DFT results

Task: estimate the DFT (r2SCAN) result for an O atom (bonded to 2 In and 1 Ga; 3.02 Å from the defect) at an O vacancy holding one H (charge +1; as H on metal; the missing O was bonded to 2 In, 1 Ga and 1 Zn; nearest metals Ga at 1.9 Å, Zn at 2.1 Å, In at 2.3 Å, In at 2.7 Å and In at 3.2 Å) in amorphous mixed oxide of indium, gallium and zinc in the atomic proportions 3:2:1 (remark: such values missed their lab check; a learned potential made the glass).
Answer: quadrupole coupling C_Q of ¹⁷O 2.94 MHz and field-gradient asymmetry η 0.67

Q: What does DFT (r2SCAN) give for an O atom (bonded to 2 In and 1 Ga; 2.81 Å from the defect) at an O vacancy holding one H (charge +1; as H on metal; the missing O was bonded to 1 In and 3 Ga; nearest metals Ga at 1.9 Å, Ga at 1.9 Å, Ga at 2.4 Å, In at 2.7 Å and Ga at 3.2 Å) in amorphous In-Ga-O with In:Ga = 1:2 (remark: such values missed their lab check; a learned potential made the glass)?
A: The quadrupole coupling C_Q of ¹⁷O is 5.09 MHz and the field-gradient asymmetry η is 0.11.

Q: What does HSE06 on r2SCAN geometries give for an O atom (bonded to 1 In and 3 Zn; 3.42 Å from the defect) at an O vacancy (charge +2; the missing O was bonded to 2 In and 2 Zn; nearest metals Zn at 2.1 Å, Zn at 2.3 Å, In at 2.4 Å, In at 2.4 Å and Zn at 2.8 Å) in amorphous In-Zn-O with In:Zn = 1:2 (remark: such values missed their lab check; a learned potential made the glass; includes a lasting rearrangement of the glass)?
A: The quadrupole coupling C_Q of ¹⁷O is -1.90 MHz.

Q: What does HSE06 on r2SCAN geometries give for an O atom (bonded to 3 In; 3.26 Å from the defect) at an O vacancy holding one H (charge +1; as H on metal; the missing O was bonded to 1 In, 1 Ga and 1 Zn; nearest metals Ga at 1.8 Å, Zn at 2.0 Å, In at 2.2 Å, In at 3.3 Å and In at 3.7 Å) in amorphous mixed oxide of indium, gallium and zinc in the atomic proportions 10:1:1 (remark: such values missed their lab check; a learned potential made the glass; the structure isn't a minimum in HSE06)?
A: The quadrupole coupling C_Q of ¹⁷O is 2.58 MHz.

Task: estimate the DFT (r2SCAN) result for an O atom (bonded to 2 In and 1 Ga; 3.37 Å from the defect) at an O vacancy (charge 0; the missing O was bonded to 3 Ga; nearest metals Ga at 1.4 Å, Ga at 1.9 Å, Ga at 2.3 Å, In at 3.4 Å and Ga at 3.7 Å) in amorphous In-Ga-O with In:Ga = 1:1 (remark: such values missed their lab check; a learned potential made the glass).
Answer: quadrupole coupling C_Q of ¹⁷O 5.36 MHz and field-gradient asymmetry η 0.09

Q: What does LAK on r2SCAN geometries give for an O atom (bonded to 1 In, 2 Ga and 1 Zn at 1.92 to 2.28 Å) in amorphous mixed oxide of indium, gallium and zinc in the atomic proportions 2:3:1 (quenched sample no. 6, free of defects) (remark: such values missed their lab check; a learned potential made the glass)?
A: The quadrupole coupling C_Q of ¹⁷O is 2.61 MHz.

Q: What does LAK on r2SCAN geometries give for an O atom (bonded to 3 Ga; 3.04 Å from the defect) at an O vacancy (charge 0; the missing O was bonded to 3 Ga; nearest metals Ga at 1.4 Å, Ga at 1.6 Å, Ga at 2.6 Å, Ga at 3.3 Å and Ga at 3.3 Å) in amorphous Ga-Zn-O with Ga:Zn = 5:1 (remark: such values missed their lab check; a learned potential made the glass; includes a lasting rearrangement of the glass)?
A: The quadrupole coupling C_Q of ¹⁷O is 5.51 MHz.

Task: estimate the LAK on r2SCAN geometries result for an O atom (bonded to 3 In and 1 Ga; 3.31 Å from the defect) at an O vacancy (charge +2; the missing O was bonded to 2 In and 1 Ga; nearest metals In at 2.2 Å, In at 2.2 Å, Ga at 2.9 Å, In at 3.1 Å and Ga at 3.2 Å) in amorphous In-Ga-O with In:Ga = 2:1 (remark: such values missed their lab check; a learned potential made the glass; the sign means little, as η is near 1).
Answer: quadrupole coupling C_Q of ¹⁷O -2.22 MHz

Task: estimate the DFT (r2SCAN) result for an O atom (bonded to 2 Ga and 1 Zn; 3.57 Å from the defect) at interstitial H (charge -1; as a hydroxyl; nearest metals Ga at 2.4 Å, Zn at 2.7 Å, Ga at 2.8 Å, Ga at 3.0 Å and Ga at 3.0 Å) in amorphous Ga-Zn oxide (Ga:Zn = 2:1) (remark: such values missed their lab check; a learned potential made the glass; metals trap two of the electrons).
Answer: quadrupole coupling C_Q of ¹⁷O 4.55 MHz and field-gradient asymmetry η 0.42

Q: What does LAK on r2SCAN geometries give for an O atom (bonded to 4 In; to 3 In without the defect; 3.26 Å from the defect) at an O vacancy (charge +2; the missing O was bonded to 3 In and 1 Zn; nearest metals Zn at 2.1 Å, In at 2.4 Å, In at 2.5 Å, In at 2.6 Å and In at 3.1 Å) in amorphous In-Zn-O with In:Zn = 5:1 (remark: such values missed their lab check; a learned potential made the glass)?
A: The quadrupole coupling C_Q of ¹⁷O is 2.89 MHz.

Q: What does LAK on r2SCAN geometries give for an O atom (bonded to 1 In and 2 Zn; 2.75 Å from the defect) at an O vacancy holding one H (charge -1; as H on metal; the missing O was bonded to 1 In, 1 Ga and 2 Zn; nearest metals Ga at 1.7 Å, Zn at 1.9 Å, In at 2.1 Å, Zn at 2.2 Å and Zn at 3.4 Å) in amorphous InGaZnO4 cooled from the melt at 270 K/ps (remark: such values missed their lab check; a learned potential made the glass; metals trap two of the electrons, and in HSE06 such forms are almost never as stable as charge +1)?
A: The quadrupole coupling C_Q of ¹⁷O is 2.61 MHz.

Task: estimate the HSE06 on r2SCAN geometries result for an O atom (bonded to 3 Ga; 3.84 Å from the defect) at interstitial H (charge -1; as H on metal; nearest metals In at 1.7 Å, Ga at 2.6 Å, In at 2.7 Å, Ga at 2.8 Å and Zn at 2.8 Å) in amorphous mixed oxide of indium, gallium and zinc in the atomic proportions 1:4:1 (remark: such values missed their lab check; a learned potential made the glass; usually not the lowest form at this charge).
Answer: quadrupole coupling C_Q of ¹⁷O 5.93 MHz

Task: estimate the LAK on r2SCAN geometries result for an O atom (bonded to 3 Ga; 2.75 Å from the defect) at interstitial H (charge +1; as a hydroxyl; nearest metals Ga at 2.4 Å, Ga at 2.4 Å, Ga at 2.6 Å, Ga at 2.7 Å and Ga at 3.4 Å) in amorphous Ga2O3 (remark: such values missed their lab check; a learned potential made the glass).
Answer: quadrupole coupling C_Q of ¹⁷O 5.91 MHz

Q: What does r2SCAN with semicore states give for an O atom (bonded to 1 In, 1 Ga and 1 Zn at 1.83 to 2.10 Å) in amorphous mixed oxide of indium, gallium and zinc in the atomic proportions 1:3:6 (quenched sample no. 7, free of defects) (remark: such values missed their lab check; a learned potential made the glass; the sign means little, as η is near 1)?
A: The quadrupole coupling C_Q of ¹⁷O is 4.11 MHz.

Task: estimate the LAK on r2SCAN geometries result for an O atom (bonded to 1 Ga and 2 Zn; 3.63 Å from the defect) at an O vacancy holding one H (charge -1; as H on metal; the missing O was bonded to 1 Ga and 2 Zn; nearest metals Zn at 1.4 Å, Ga at 1.8 Å, Zn at 2.0 Å, Zn at 3.4 Å and In at 3.6 Å) in amorphous In-Ga-Zn oxide (In:Ga:Zn = 1:1:4) (remark: such values missed their lab check; a learned potential made the glass; it may ionize in a larger cell; metals trap two of the electrons, and in HSE06 such forms are almost never as stable as charge +1).
Answer: quadrupole coupling C_Q of ¹⁷O 3.63 MHz

Task: estimate the LAK on r2SCAN geometries result for an O atom (bonded to 2 Ga and 1 Zn; 3.81 Å from the defect) at interstitial H (charge -1; as a hydroxyl; nearest metals Ga at 2.5 Å, Zn at 2.6 Å, Zn at 2.7 Å, Ga at 2.7 Å and Ga at 3.6 Å) in amorphous Ga-Zn oxide (Ga:Zn = 1:1) (remark: such values missed their lab check; a learned potential made the glass; metals trap two of the electrons; includes a lasting rearrangement of the glass).
Answer: quadrupole coupling C_Q of ¹⁷O -3.15 MHz

Q: What does LAK on r2SCAN geometries give for an O atom (bonded to 1 In and 3 Zn at 1.95 to 2.08 Å) (the lower in coupling of 2 such) in amorphous In-Zn-O with In:Zn = 1:3 (quenched sample no. 5, free of defects) (remark: such values missed their lab check; a learned potential made the glass)?
A: The quadrupole coupling C_Q of ¹⁷O is 1.50 MHz.

Q: What does DFT (r2SCAN) give for an O atom (bonded to 2 In and 2 Zn; 3.29 Å from the defect) at an O vacancy (charge +2; the missing O was bonded to 2 In and 2 Zn; nearest metals Zn at 1.8 Å, In at 2.6 Å, Zn at 2.6 Å, In at 2.7 Å and In at 3.4 Å) in amorphous mixed oxide of indium, gallium and zinc in the atomic proportions 2:1:3 (remark: such values missed their lab check; a learned potential made the glass; includes a lasting rearrangement of the glass)?
A: The quadrupole coupling C_Q of ¹⁷O is -2.09 MHz and the field-gradient asymmetry η is 0.85.

Task: estimate the DFT (r2SCAN) result for an O atom (bonded to 1 Ga and 3 Zn; 3.64 Å from the defect) at interstitial H (charge +1; as a hydroxyl; nearest metals Zn at 2.5 Å, Zn at 2.5 Å, Zn at 2.6 Å, Zn at 2.8 Å and Zn at 2.9 Å) in amorphous Ga-Zn-O with Ga:Zn = 1:5 (remark: such values missed their lab check; a learned potential made the glass; includes a lasting rearrangement of the glass; the sign means little, as η is near 1).
Answer: quadrupole coupling C_Q of ¹⁷O 3.35 MHz and field-gradient asymmetry η 0.94

Q: What does HSE06 on r2SCAN geometries give for an O atom (bonded to 2 In and 2 Zn; 2.82 Å from the defect) at an O vacancy holding one H (charge +1; as H on metal; the missing O was bonded to 3 In and 1 Zn; nearest metals Zn at 1.8 Å, In at 2.2 Å, In at 2.3 Å, In at 2.8 Å and In at 2.9 Å) in amorphous In-Zn-O with In:Zn = 1:1 (remark: such values missed their lab check; a learned potential made the glass)?
A: The quadrupole coupling C_Q of ¹⁷O is 1.75 MHz.

Q: What does LAK on r2SCAN geometries give for an O atom (bonded to 2 Ga at 1.82 Å) in amorphous In-Ga oxide (In:Ga = 1:5) (defect-free, quenched sample 4) (remark: such values missed their lab check; a learned potential made the glass)?
A: The quadrupole coupling C_Q of ¹⁷O is -5.96 MHz.

Task: estimate the HSE06 on r2SCAN geometries result for an O atom (bonded to 1 In and 2 Ga; 3.77 Å from the defect) at an O vacancy holding one H (charge -1; as H on metal; the missing O was bonded to 2 Ga and 1 Zn; nearest metals Ga at 1.5 Å, Ga at 1.6 Å, Zn at 2.0 Å, Ga at 3.5 Å and Zn at 3.5 Å) in amorphous mixed oxide of indium, gallium and zinc in the atomic proportions 1:3:2 (remark: such values missed their lab check; a learned potential made the glass; metals trap two of the electrons, and in HSE06 such forms are almost never as stable as charge +1).
Answer: quadrupole coupling C_Q of ¹⁷O 5.23 MHz

Task: estimate the HSE06 on r2SCAN geometries result for an O atom (bonded to 4 In; 3.15 Å from the defect) at interstitial H (charge -1; as H on metal; nearest metals In at 1.8 Å, In at 2.0 Å, Zn at 2.9 Å, Zn at 3.1 Å and In at 3.4 Å) in amorphous In-Zn-O with In:Zn = 2:1 (remark: such values missed their lab check; a learned potential made the glass; usually not the lowest form at this charge).
Answer: quadrupole coupling C_Q of ¹⁷O 1.63 MHz

Task: estimate the DFT (r2SCAN) result for an O atom (bonded to 3 In and 1 Zn; 3.76 Å from the defect) at interstitial H (charge -1; as a hydroxyl; nearest metals In at 2.6 Å, In at 2.7 Å, Ga at 2.7 Å, In at 2.8 Å and In at 3.0 Å) in amorphous mixed oxide of indium, gallium and zinc in the atomic proportions 2:1:2 (remark: such values missed their lab check; a learned potential made the glass; it may ionize in a larger cell; metals trap two of the electrons, and in HSE06 such forms are almost never as stable as charge +1; includes a lasting rearrangement of the glass).
Answer: quadrupole coupling C_Q of ¹⁷O -3.09 MHz and field-gradient asymmetry η 0.68